Calculated properties

DFT-r2SCAN run on MIM structure with a monoclinic HfO₂(010) dielectric and TiN(001) electrodes, O atom (bonded to 3 Hf at 2.02 to 2.26 Å; 2.4 Å from the defect's centre; 4.5 Å into the monoclinic HfO2(010) from the electrode's outer plane) at an O vacancy (4.4 Å into the monoclinic HfO2(010) from the electrode's outer plane) in a stack (remark: one small model of the interface; the stack has a lower, rebuilt form) finished: net atomic charge of O from Bader analysis of the ground state = -1.36 e, change in the atom's electron count on creating its core hole, for bands within about 1 eV of the Fermi level = 0.00
r2SCAN on r2SCAN+rVV10 geometries run on hydroxylated monoclinic HfO2(-111), with 2.3 terminal OH and 2.3 bridging OH per nm², surface O atom (bonded to H and Hf, and to Cu of the adsorbate; 0.1 Å above the adsorbate-free surface's top heavy atom) beside the adsorbed product of the step O-H* + Cu(hfac)(vtms) → O-Cu(vtms)* + Hhfac (vtms = vinyltrimethylsilane), coverage 0.76 per nm² (remark: the product may have lower forms) finished: Bader atomic charge q(O) in the electronic ground state = -1.27 e, final-state Bader charge of O, including the core-hole charge = -0.81 e
DFT-r2SCAN run on sapphire (aluminium oxide), defect pair of substitutional Ca on the Al site and substitutional Si on the Al site (Ca_{Al}–Si_{Al}), q = -2 finished: net atomic charge from Bader analysis for one O atom 1.1 Å from the center of the defect = -1.65 e, net atomic charge from Bader analysis for one O atom 1.9 Å from the center of the defect = -1.69 e, O Bader charge (mean of 2 atoms, 2.5 Å from defect centre) = -1.67 e, O Bader charge (mean of 2 atoms, 2.6 Å from defect centre) = -1.64 e, net atomic charge from Bader analysis for one Al atom 2.9 Å from the center of the defect = 2.47 e, net atomic charge from Bader analysis for one O atom 3.0 Å from the center of the defect = -1.64 e
r2SCAN on r2SCAN+rVV10 geometries run on hydroxylated wurtzite ZnO(0001), with 5.6 bridging OH per nm², surface O atom (bonded to Mo of the adsorbate; 0.6 Å above the adsorbate-free surface's top heavy atom) beside intact adsorbed MoF6, coverage 0.92 per nm² (remark: the slab has an unscreened polarization field; partly dissociated, with a bond stretched by over 18%; a bond of the surface opens) finished: Bader atomic charge q(O) in the electronic ground state = -0.86 e
DFT-r2SCAN run on β-gallia, defect pair of substitutional S on the O site and a Li interstitial (S_{O}–Liᵢ), defect charge +1, O site with CN = 3, host d(O–Ga) = 1.84–1.94 Å finished: net atomic charge from Bader analysis for one O atom 1.8 Å from the center of the defect = -1.33 e, net atomic charge from Bader analysis for one O atom 2.0 Å from the center of the defect = -1.35 e, net atomic charge from Bader analysis for one Ga atom 2.2 Å from the center of the defect = 1.89 e, net atomic charge from Bader analysis for one Ga atom 2.3 Å from the center of the defect = 1.89 e, net atomic charge from Bader analysis for one O atom 2.5 Å from the center of the defect = -1.31 e, net atomic charge from Bader analysis for one Ga atom 2.6 Å from the center of the defect = 1.88 e
DFT-r2SCAN run on cubic yttrium(III) oxide, defect pair of substitutional Ge on the Y site and substitutional Zr on the Y site (Ge_{Y}–Zr_{Y}), charge -2, on the Y site with 6 O at 2.25 to 2.33 Å and the Y site with 6 O at 2.28 Å, atom: O with 1 Zr at 1.97 Å and 2 Y at 2.21 to 2.32 Å, 2.0 Å from the defect finished: ground-state q_Bader(O) = -1.36 e, O Bader charge variation ΔQ with respect to the perfect lattice = 0.11 e
DFT-r2SCAN run on monoclinic zirconium oxide, defect pair of substitutional Y on the Zr site and an O-site vacancy (Y_{Zr}–V_{O}), defect charge -1, O site with CN = 3, host d(O–Zr) = 2.05–2.16 Å (remark: the vacancy's electrons may be shared out unevenly) finished: net atomic charge from Bader analysis for one O atom 2.2 Å from the center of the defect = -1.39 e, net atomic charge from Bader analysis for one O atom 2.3 Å from the center of the defect = -1.33 e, net atomic charge from Bader analysis for one O atom 2.4 Å from the center of the defect = -1.33 e, net atomic charge from Bader analysis for one O atom 2.7 Å from the center of the defect = -1.38 e, net atomic charge from Bader analysis for one Zr atom 2.7 Å from the center of the defect = 2.15 e, net atomic charge from Bader analysis for one O atom 2.9 Å from the center of the defect = -1.37 e
DFT-r2SCAN run on tetragonal SrTiO3 in I4/mcm, Ag on Ti's site, charge -3, atom: O with 1 Ti at 1.78 Å, 1 Ag at 2.22 Å and 4 Sr at 2.49 to 3.09 Å, 2.2 Å from the defect finished: ground-state q_Bader(O) = -1.23 e, O Bader charge variation ΔQ with respect to the perfect lattice = 0.08 e
r2SCAN on r2SCAN+rVV10 geometries run on α-cristobalite SiO₂(101) surface with 4.9 single silanol groups per nm², O atom (in C5H7CuO2; bonded to C and Cu; one of 2 alike) of the adsorbed product of the step O-H* + Cu(acac)2 → O-Cu(acac)* + Hacac, at a coverage of 0.61/nm² (remark: the product may have lower forms) finished: Bader atomic charge q(O) in the electronic ground state = -1.14 e, final-state Bader charge of O, including the core-hole charge = -0.70 e, adsorbate's uptake of Bader electrons in response to core ionisation (overstates the charge transfer) = 0.25, full span of initial-state O 1s XPS shifts within the set of like atoms (highest − lowest) = 0.08 eV
r2SCAN on r2SCAN+rVV10 geometries run on hydroxylated anatase TiO₂(001) slab with 4.7 terminally bound OH per nm² of surface, surface O atom (bonded to H and Ti, and to B of the adsorbate; donating an H bond to O; 0.1 Å below the adsorbate-free surface's top heavy atom) beside intact adsorbed BF3, at a coverage of 0.78/nm² (remark: the real surface's full reconstruction is left out) finished: Bader atomic charge q(O) in the electronic ground state = -1.37 e, final-state Bader charge of O, including the core-hole charge = -0.83 e
r2SCAN on r2SCAN+rVV10 geometries run on bare Ir(111) slab, O atom (in Cl2MoO; bonded to Mo, and to Ir of the surface) of the adsorbed product of the step MoO2Cl2 → MoOCl2* + O*, at a coverage of 0.98/nm² (remark: the product may have lower forms) finished: Bader atomic charge q(O) in the electronic ground state = -0.81 e, final-state Bader charge of O, including the core-hole charge = -0.61 e, adsorbate's uptake of Bader electrons in response to core ionisation (overstates the charge transfer) = 0.90
r2SCAN on r2SCAN+rVV10 geometries run on amorphous Ta2O5 with 4.7 OH per nm², surface O atom (bonded to H and Ta, and to Ti of the adsorbate; donating an H bond to O; 1.1 Å below the adsorbate-free surface's top heavy atom) beside the adsorbed product of the step O-Ti(OiPr)3* + H2O → O-Ti(OH)(OiPr)2* + iPrOH (earlier: Ti(OiPr)4 binds at O-H and loses OiPr as iPrOH), coverage 0.79 per nm² (remark: one small patch, and a learned potential made the glass; the surface is metastable, as it has a lower form; the product may have lower forms) finished: Bader atomic charge q(O) in the electronic ground state = -1.30 e, final-state Bader charge of O, including the core-hole charge = -0.83 e
r2SCAN on r2SCAN+rVV10 geometries run on bare Co(0001) slab, O atom (bonded to H and C) of intact adsorbed EtCOOH, at a coverage of 1.19/nm² finished: Bader atomic charge q(O) in the electronic ground state = -1.23 e, final-state Bader charge of O, including the core-hole charge = -0.80 e, adsorbate's uptake of Bader electrons in response to core ionisation (overstates the charge transfer) = 0.79
r2SCAN on r2SCAN+rVV10 geometries run on hydroxylated hexagonal La2O3(0001), with 10.0 OH per nm², surface O atom (bonded to 2 La, and to Si of the adsorbate; 0.1 Å above the adsorbate-free surface's top heavy atom) beside reacted SiCl4 (split into Cl3Si (on O) and Cl (on La)), coverage 0.83 per nm² (remark: one of several forms of this termination; the surface is metastable, as it has a lower form; other products may be lower) finished: Bader atomic charge q(O) in the electronic ground state = -1.53 e
DFT-r2SCAN run on (010)-oriented monoclinic HfO₂ between (110)-oriented molybdenum electrodes with an additional 5.6 oxygen atoms per square nanometre, O atom (bonded to 4 Hf at 2.12 to 2.21 Å; 2.6 Å from the defect's centre; 4.2 Å into the monoclinic HfO2(010) from the electrode's outer plane) at N on O's site (4.5 Å into the monoclinic HfO2(010) from the electrode's outer plane) in a stack (remark: one small model of the interface) finished: net atomic charge of O from Bader analysis of the ground state = -1.38 e, change in the atom's electron count on creating its core hole, for bands within about 1 eV of the Fermi level = 0.00
DFT-r2SCAN run on additional O atom in a-ZrB₂, in one cell, at the highest saddle of the easiest endless path, with nearby atoms B 1.43, Zr 2.06, Zr 2.08 Å away (remark: a learned potential made the glass) finished: net Bader charge of the oxygen atom = -1.54 e, approximate partial molar volume of oxygen (per atom) = 13.0 Å^3, maximum atomic displacement in the host (occurring for Zr) = 0.48 Å
r2SCAN on r2SCAN+rVV10 geometries run on amorphous InGaZnO₄ surface with OH at an areal density of 6.9 nm⁻², surface O atom (bonded to Zn and 2 Ga, and to Ta of the adsorbate; 0.6 Å below the adsorbate-free surface's top heavy atom) beside the adsorbed product of the step O-H* + O-Ta(NtBu)(NEt2)2* → (O)2Ta(NtBu)(NEt2)* + HNEt2 (earlier: Ta(NtBu)(NEt2)3 binds at O-H and loses NEt2 as HNEt2), at a coverage of 0.86/nm² (remark: one small patch, and a learned potential made the glass; the surface is metastable, as it has a lower form; the product may have lower forms) finished: Bader atomic charge q(O) in the electronic ground state = -1.30 e, final-state Bader charge of O, including the core-hole charge = -0.80 e
r2SCAN on r2SCAN+rVV10 geometries run on bare NiSi(010), in the setting Pnma, whose b is the shortest axis, O atom (bonded to C; O-C 1.14 Å) of intact adsorbed Ni(CO)4, coverage 0.89 per nm² (remark: the thin slab distorts; the surface is metastable, as it has a lower form; partly dissociated, with a bond stretched by over 18%; at best metastable, as a reacted form is lower) finished: Bader atomic charge q(O) in the electronic ground state = -1.11 e
r2SCAN on r2SCAN+rVV10 geometries run on β-Si3N4(0001) with 6.0 NH2 and 6.0 NH per nm², O atom (in a molecule with no bond to the surface; bonded to C and Hf) of intact adsorbed Hf(MeCp)2Me(OMe), coverage 0.67 per nm² finished: Bader atomic charge q(O) in the electronic ground state = -1.22 e, final-state Bader charge of O, including the core-hole charge = -0.71 e, adsorbate's uptake of Bader electrons in response to core ionisation (overstates the charge transfer) = 0.05
DFT-r2SCAN run on bixbyite scandium(III) oxide, defect pair of substitutional Al on the Sc site and substitutional F on the O site (Al_{Sc}–F_{O}), q = +1, Sc site (6 × O, 2.12 Å) finished: O Bader charge (mean of 2 atoms, 2.0 Å from defect centre) = -1.47 e, O Bader charge (mean of 2 atoms, 2.3 Å from defect centre) = -1.47 e, Sc Bader charge (mean of 2 atoms, 2.6 Å from defect centre) = 2.08 e, net atomic charge from Bader analysis for one O atom 3.0 Å from the center of the defect = -1.48 e, net atomic charge from Bader analysis for one Sc atom 3.0 Å from the center of the defect = 2.07 e, net atomic charge from Bader analysis for one O atom 3.2 Å from the center of the defect = -1.38 e
DFT-r2SCAN run on HfZrO4 in Pc, Al on Hf's site next to Ti on Hf's site, polar orthorhombic phase, Hf and Zr in alternate (001) planes, charge -1 finished: net atomic charge from Bader analysis for one O atom 1.0 Å from the center of the defect = -1.39 e, net atomic charge from Bader analysis for one O atom 1.6 Å from the center of the defect = -1.21 e, Bader charge on a single O atom at 2.4 Å from the defect centre, the lower of 2 distinct values there = -1.42 e, Bader charge on a single O atom at 2.4 Å from the defect centre, the higher of 2 distinct values there = -1.28 e, Bader charge on a single O atom at 2.8 Å from the defect centre, the lower of 2 distinct values there = -1.44 e, Bader charge on a single O atom at 2.8 Å from the defect centre, the higher of 2 distinct values there = -1.37 e
DFT-r2SCAN run on rhombohedral lanthanum aluminum oxide in R3̄c, #167, defect pair of substitutional Hf on the Al site and substitutional N on the O site (Hf_{Al}–N_{O}), charge +2, atom: O with 1 N at 1.55 Å, 1 Al at 1.87 Å and 4 La at 2.47 to 3.22 Å, 1.5 Å from the defect finished: ground-state q_Bader(O) = -1.03 e, O Bader charge variation ΔQ with respect to the perfect lattice = 0.52 e
DFT-r2SCAN run on rutile GeO2 in P42/mnm, Ga on Ge's site next to interstitial H, charge 0 finished: net atomic charge from Bader analysis for one O atom 4.6 Å from the center of the defect = -1.30 e
r2SCAN on r2SCAN+rVV10 geometries run on GaN(10-10), with one F on each top Ga and one H on each top N, O atom (in Cl2MoO2; bonded to Mo) of reacted MoO2Cl2 (turned into Cl2FMoO2 (with F from the slab, on F and Ga)), at a coverage of 1.01/nm² (remark: other products may be lower) finished: Bader atomic charge q(O) in the electronic ground state = -0.67 e, final-state Bader charge of O, including the core-hole charge = -0.44 e, adsorbate's uptake of Bader electrons in response to core ionisation (overstates the charge transfer) = 0.26